Computed values

crystal	case	functional	remark	result
AlH2(Cp)* → AlH2* + (Cp)* on Al/Co-terminated CoAl(110)	-	harmonic transition-state theory on RPBE//rev-vdW-DF2	an adsorbate's ring lies on the surface, and has nearly left its metal; the program warned about an electronic state	200 °C forward rate constant, log10(k/s⁻¹) 8.4; 300 °C forward rate constant, log10(k/s⁻¹) 9.3; 400 °C forward rate constant, log10(k/s⁻¹) 9.9
reaction MoO2(acac)2* → MoO2(acac)* + acac* on Mo(321) precovered with 1.2 acac per nm²	1.67 nm² cell, acac: acetylacetonate	harmonic transition-state theory on optB88-vdW//rev-vdW-DF2	the same calculation in rev-vdW-DF2 missed its lab check on clean surfaces' barriers; the barrier may be far too high, as the path may not begin at the reactant's lowest pose; DFT didn't follow the whole path; may be too fast, as any rise to the separated fragments isn't counted	200 °C forward rate constant, log10(k/s⁻¹) 8.5; 300 °C forward rate constant, log10(k/s⁻¹) 9.2; 400 °C forward rate constant, log10(k/s⁻¹) 9.8; log10 γ (reaction probability per gas-phase collision with the surface, no blocking by the layer, 300 °C) 0.0
the reaction Ti(CH3)Cl3* → Ti(CH3)Cl2* + Cl* on Si-terminated C54-TiSi2(111) precovered with 3.7 N(CH3)2 per nm²	1.36 nm² cell	harmonic transition-state theory on optB88-vdW//rev-vdW-DF2	the same calculation in rev-vdW-DF2 missed its lab check on clean surfaces' barriers; the barrier may be far too high, as the path may not begin at the reactant's lowest pose; the saddle has no imaginary mode on a rigid slab; the surface itself rearranges; the layer rearranges into a higher form than its reference, and a lower one may exist; may be too fast, as any rise to the separated fragments isn't counted	200 °C forward rate constant, log10(k/s⁻¹) -4.1; 300 °C forward rate constant, log10(k/s⁻¹) -1.6; 400 °C forward rate constant, log10(k/s⁻¹) 0.2; log10 γ (reaction probability per gas-phase collision with the surface, no blocking by the layer, 300 °C) -11.5
CH3CH2I* → C2H5* + I* on Ru(0001) precovered with 11.8 F/nm²	slab cell with a surface area of 1.02 nm²	harmonic transition-state theory on optB88-vdW//rev-vdW-DF2	the same calculation in rev-vdW-DF2 missed its lab check on clean surfaces' barriers; the barrier may be far too high, as the path may not begin at the reactant's lowest pose; only an estimate, as no saddle converged	200 °C forward rate constant, log10(k/s⁻¹) -8.2; 300 °C forward rate constant, log10(k/s⁻¹) -4.5; 400 °C forward rate constant, log10(k/s⁻¹) -1.9; log10 γ (reaction probability per gas-phase collision with the surface, no blocking by the layer, 300 °C) -9.1